formula  space group  system  theory  calculated band gap [eV]
trigonal Hf2W7  P-3m1  -1% biaxial strain in the (0001) plane  DFT-PBEsol  0.00
monoclinic Ga4InP4Sb  Cm  -  DFT-HSE06  1.44